{"compound": "LuScP₂ (110) surface", "space_group": "P4/mmm, No. 123", "system": "thickness t = 8.2 Å", "method": "PET-MAD-S 1.6 (machine-learned potential)", "surface energy [J/m^2]": 0.91}
{"compound": "MoNi4", "space_group": "I4/m", "system": "(001) surface, 3.5 Å film", "method": "DFT (PBEsol)", "surface energy [J/m^2]": 2.91}